Simulation summary

thermal ALD of CuAl on Al/Cu-terminated η2-CuAl(001) (axes b < c < a) from Cu(hfac)(cod), then AlH3(N(CH3)3), doses: 10 Pa for 2 s then 100 Pa for 10 s, with 5 s purges, cod: 1,5-cyclooctadiene, hfac: hexafluoroacetylacetonate by a mean-field microkinetic model on optB88-vdW//rev-vdW-DF2 (worse than guessing on published processes) (remark: this model missed its lab check; the precursor already loosens a ligand as it lands; the model has no sink for the precursor's carbon, so any that stays limits growth; some by-products' volatility is assumed; saturation is unsure, as dense layers rebuild the surface; the cycles deposit an excess of the co-reactant's metal, off the film's composition, with solid Al2O3 favoured; the co-reactant alone keeps depositing its own metal) -> net Al growth per cycle (400 °C) 9.4e+06 atoms/nm², net Cu growth per cycle (400 °C) 0.27 atoms/nm²
thermal ALD of NiAl on Al-terminated NiAl(100) from Ni(EtCp)2, then AlH3(N(CH3)3), doses: 10 Pa for 2 s then 100 Pa for 10 s, with 5 s purges by a mean-field microkinetic model on RPBE//rev-vdW-DF2 (worse than guessing on published processes) (remark: this model missed its lab check; the model has no sink for the precursor's carbon, so any that stays limits growth; the cycles deposit an excess of the co-reactant's metal, off the film's composition; the co-reactant alone keeps depositing its own metal; not yet steady) -> net Al growth per cycle (300 °C) 1e+06 atoms/nm², net Ni growth per cycle (300 °C) 0.17 atoms/nm²